1. Hg₂CdP₂ in I2₁2₁2₁: HSE06 net magnetic moment μ 0.00 μB/atom